Simulation summary

According to r²SCAN, half-Heusler YAuSn [F-43m] has a bulk modulus K of 89 GPa.

At the r²SCAN+rVV10 level, LiAsSe2 [R-3m] shows a bulk modulus K of 50 GPa.

At the r²SCAN+U level, NaMn2FeO6 [C2/m] shows a bulk modulus K of 69 GPa.

At the r²SCAN+rVV10 level, BaBi2OF10 [P-1] shows a bulk modulus K of 43 GPa.

At the r²SCAN level, CaMg3Cu20CdZn15 [R3m] shows a bulk modulus K of 112 GPa.

According to r²SCAN, holmium digallide [P6/mmm] has a bulk modulus K of 85 GPa.

At the r²SCAN+rVV10 level, Sm6Ni20As13 [P-6] shows a bulk modulus K of 151 GPa.

At the r²SCAN+rVV10 level, AgBiSnS3 [P3m1] shows a bulk modulus K of 60 GPa.